Calculated properties

In-Ga-O in the amorphous phase (In:Ga at. ratio 3:1), In atom (bonded to 5 O; 3.84 Å from the defect) at an O vacancy (charge +2; the missing O was bonded to 2 In and 2 Ga; nearest metals Ga at 2.0 Å, Ga at 2.1 Å, In at 2.6 Å, In at 2.7 Å and In at 3.6 Å) by r2SCAN meta-GGA (remark: not checked against measurements; a learned potential made the glass; without the cell's charged background, about 0.2 eV higher per unit of positive charge; with the core hole its sign may differ) => In 1s binding energy shift in the initial-state approximation, relative to the In mean in the pristine film 0.21 eV, In 1s binding energy shift in the initial-state approximation, relative to the same atom without the defect -0.05 eV
In-Zn-O in the amorphous phase (In:Zn at. ratio 2:1), In atom (bonded to 6 O; 3.06 Å from the defect) at interstitial H (charge +1; as a hydroxyl; nearest metals Zn at 2.5 Å, In at 2.6 Å, In at 2.7 Å, In at 3.1 Å and Zn at 3.1 Å) by r2SCAN meta-GGA (remark: not checked against measurements; a learned potential made the glass; includes a lasting rearrangement of the glass; without the cell's charged background, about 0.2 eV higher per unit of positive charge; with the core hole its sign may differ) => In 1s binding energy shift in the initial-state approximation, relative to the In mean in the pristine film -0.16 eV, In 1s binding energy shift in the initial-state approximation, relative to the same atom without the defect -0.12 eV
amorphous In-Ga-Zn oxide (In:Ga:Zn = 2:1:3), In atom (neighbours O at 2.10, 2.14, 2.15 and 2.20 Å; H at 1.84 Å; nearest metal Zn at 3.00 Å; 1.84 Å from the defect) at interstitial H (charge -1; as H on metal; nearest metals In at 1.8 Å, Ga at 1.9 Å, Zn at 2.5 Å, Zn at 3.2 Å and In at 3.3 Å) by r2SCAN meta-GGA (remark: not checked against measurements; a learned potential made the glass; usually not the lowest form at this charge; includes a lasting rearrangement of the glass; without the cell's charged background, about 0.2 eV higher per unit of positive charge; with the core hole its sign may differ) => In 1s binding energy shift in the initial-state approximation, relative to the In mean in the pristine film 0.19 eV, In 1s binding energy shift in the initial-state approximation, relative to the same atom without the defect 0.14 eV
In-Ga-O in the amorphous phase (In:Ga at. ratio 1:1), In atom (bonded to 5 O; 3.54 Å from the defect) at an O vacancy holding one H (charge -1; as H on metal; the missing O was bonded to 1 In and 2 Ga; nearest metals Ga at 1.7 Å, In at 2.0 Å, Ga at 3.0 Å, Ga at 3.5 Å and Ga at 3.5 Å) by r2SCAN meta-GGA (remark: not checked against measurements; a learned potential made the glass; it may ionize in a larger cell; metals trap two of the electrons, and in HSE06 such forms are almost never as stable as charge +1; includes a lasting rearrangement of the glass; without the cell's charged background, about 0.2 eV higher per unit of positive charge; with the core hole its sign may differ) => In 1s binding energy shift in the initial-state approximation, relative to the In mean in the pristine film -0.15 eV, In 1s binding energy shift in the initial-state approximation, relative to the same atom without the defect -0.08 eV
In-Ga-O in the amorphous phase (In:Ga at. ratio 2:1), In atom (bonded to 6 O; to 7 O without the defect; 3.15 Å from the defect) at interstitial H (charge -1; as a hydroxyl; nearest metals Ga at 2.4 Å, In at 2.6 Å, Ga at 2.8 Å, In at 3.0 Å and In at 3.1 Å) by r2SCAN meta-GGA (remark: not checked against measurements; a learned potential made the glass; metals trap two of the electrons, and in HSE06 such forms are almost never as stable as charge +1; without the cell's charged background, about 0.2 eV higher per unit of positive charge; with the core hole its sign may differ) => In 1s binding energy shift in the initial-state approximation, relative to the In mean in the pristine film 0.07 eV, In 1s binding energy shift in the initial-state approximation, relative to the same atom without the defect -0.21 eV
In-Zn-O in the amorphous phase (In:Zn at. ratio 5:1), In atom (bonded to 5 O; 3.75 Å from the defect) at an O vacancy (charge 0; the missing O was bonded to 2 In and 1 Zn; nearest metals Zn at 1.7 Å, In at 2.1 Å, In at 2.5 Å, Zn at 2.7 Å and In at 3.0 Å) by r2SCAN meta-GGA (remark: not checked against measurements; a learned potential made the glass; it may ionize in a larger cell; with the core hole its sign may differ) => In 1s binding energy shift in the initial-state approximation, relative to the In mean in the pristine film 0.19 eV, In 1s binding energy shift in the initial-state approximation, relative to the same atom without the defect -0.17 eV
amorphous In-Ga oxide (In:Ga = 1:2), In atom (bonded to 6 O; 2.91 Å from the defect) at interstitial H (charge +1; as a hydroxyl; nearest metals Ga at 2.3 Å, Ga at 2.5 Å, Ga at 2.6 Å, In at 2.8 Å and In at 2.9 Å) by r2SCAN meta-GGA (remark: not checked against measurements; a learned potential made the glass; without the cell's charged background, about 0.2 eV higher per unit of positive charge; with the core hole its sign may differ) => In 1s binding energy shift in the initial-state approximation, relative to the In mean in the pristine film -0.27 eV, In 1s binding energy shift in the initial-state approximation, relative to the same atom without the defect 0.22 eV
non-crystalline In–Ga–Zn oxide with [In]:[Ga]:[Zn] = 4:1:1, In atom (bonded to 6 O; 3.10 Å from the defect) at an O vacancy holding two H (charge +2; as one H on metal and a hydroxyl; the missing O was bonded to 3 In; nearest metals In at 2.1 Å, In at 2.1 Å, In at 2.2 Å, In at 3.0 Å and In at 3.5 Å) by r2SCAN meta-GGA (remark: not checked against measurements; a learned potential made the glass; the structure isn't a minimum in HSE06; without the cell's charged background, about 0.2 eV higher per unit of positive charge; with the core hole its sign may differ) => In 1s binding energy shift in the initial-state approximation, relative to the In mean in the pristine film -0.35 eV, In 1s binding energy shift in the initial-state approximation, relative to the same atom without the defect 0.06 eV
non-crystalline In₂O₃, In atom (bonded to 6 O; 2.56 Å from the defect) at interstitial H (charge +1; as a hydroxyl; nearest metals In at 2.6 Å, In at 2.7 Å, In at 2.8 Å, In at 2.9 Å and In at 2.9 Å) by r2SCAN meta-GGA (remark: not checked against measurements; a learned potential made the glass; without the cell's charged background, about 0.2 eV higher per unit of positive charge; with the core hole its sign may differ) => In 1s binding energy shift in the initial-state approximation, relative to the In mean in the pristine film 0.21 eV, In 1s binding energy shift in the initial-state approximation, relative to the same atom without the defect -0.04 eV
non-crystalline In–Ga–Zn oxide with [In]:[Ga]:[Zn] = 5:1:6, In atom (bonded to 5 O; 3.44 Å from the defect) at an O vacancy with one H 2.1 Å away (charge -1; as H on metal; the missing O was bonded to 2 In and 2 Zn; the metals nearest to the vacant site are In at 1.4 Å, Zn at 2.2 Å, Zn at 2.6 Å, Zn at 2.7 Å and In at 2.7 Å) by r2SCAN meta-GGA (remark: not checked against measurements; a learned potential made the glass; the structure isn't a minimum in HSE06; it may ionize in a larger cell; metals trap two of the electrons, and in HSE06 such forms are almost never as stable as charge +1; without the cell's charged background, about 0.2 eV higher per unit of positive charge; with the core hole its sign may differ) => In 1s binding energy shift in the initial-state approximation, relative to the In mean in the pristine film 0.02 eV, In 1s binding energy shift in the initial-state approximation, relative to the same atom without the defect 0.13 eV
amorphous In-Ga-Zn oxide (In:Ga:Zn = 3:1:1), In atom (bonded to 6 O; 3.98 Å from the defect) at an O vacancy (charge 0; the missing O was bonded to 1 In and 2 Ga; nearest metals In at 1.4 Å, Ga at 1.8 Å, Ga at 2.3 Å, In at 3.5 Å and In at 3.5 Å) by r2SCAN meta-GGA (remark: not checked against measurements; a learned potential made the glass; it may ionize in a larger cell; with the core hole its sign may differ) => In 1s binding energy shift in the initial-state approximation, relative to the In mean in the pristine film -0.09 eV, In 1s binding energy shift in the initial-state approximation, relative to the same atom without the defect 0.12 eV
In-Zn-O in the amorphous phase (In:Zn at. ratio 1:3), In atom (bonded to 6 O; to 5 O without the defect; 2.43 Å from the defect) at an O vacancy (charge +2; the missing O was bonded to 2 In and 1 Zn; nearest metals In at 2.4 Å, In at 2.4 Å, Zn at 2.7 Å, Zn at 3.0 Å and Zn at 3.4 Å) by r2SCAN meta-GGA (remark: not checked against measurements; a learned potential made the glass; without the cell's charged background, about 0.2 eV higher per unit of positive charge; with the core hole its sign may differ) => In 1s binding energy shift in the initial-state approximation, relative to the In mean in the pristine film -0.12 eV, In 1s binding energy shift in the initial-state approximation, relative to the same atom without the defect -0.01 eV